First-principles data

Q: What does DFT-HSE06 give for the TiV2WN2 (0 1 0) surface [Imm2, no. 44] (d_slab = 8.4 Å)?
A: The calculated energy band gap is 0.00 eV.

Q: What does rev-vdW-DF2 give for the (110) surface of YScAgCu [F-43m] (9.7 Å film)?
A: The calculated energy band gap is 0.00 eV.

Q: What does DFT-HSE06 give for Pd4Ge [Cmmm, no. 65]?
A: The calculated energy band gap is 0.00 eV.

Task: estimate the DFT-HSE06 result for HfSnGe2O8 [Imm2, no. 44].
Answer: calculated energy band gap 3.54 eV

Task: estimate the DFT-HSE06 result for RuRhCo [I4mm, no. 107].
Answer: calculated energy band gap 0.00 eV

Q: What does DFT-r2SCAN give for the Sc2Cu2Sn (1 0 0) surface [Cmmm, no. 65] (d_slab = 8.3 Å)?
A: The calculated energy band gap is 0.00 eV.

Q: What does SOGGA give for Pd6NiAl2 [Fmmm]?
A: The calculated energy band gap is 0.00 eV.

Task: estimate the DFT-HSE06 result for In4Al4As5PSb2 [P1, no. 1].
Answer: calculated energy band gap 0.84 eV

Measurements on bulk OsP4 (h, triclinic, P-1) find a band gap of 0.6 eV (powder, 450 to 500 K, thermal gap, twice the resistivity activation energy, resistivity vs temperature).
Task: estimate the HISS result for the β-OsP4 (0 0 1) surface (d_slab = 18.7 Å).
Answer: calculated energy band gap 1.53 eV

Task: estimate the r²SCAN+D3(BJ) result for Mg3TiRh4 [R-3m, no. 166].
Answer: calculated energy band gap 0.00 eV

Task: estimate the DFT-r2SCAN result for the BaPtAl2 (0 0 1) surface [Cmcm, no. 63] (d_slab = 3.7 Å).
Answer: calculated energy band gap 0.00 eV

Q: What does DFT-r2SCAN give for La3ScN2O3 [Cm, no. 8]?
A: The calculated energy band gap is 1.94 eV.